{"formula": "Ta(NtBu)(NMe2)3 adsorbed on bare Cu(111)", "case": "coverage 0.67 per nm², intact", "xc": "vdW-DF2", "shortest bond from adsorbate Ta to surface Cu [Å]": 3.07}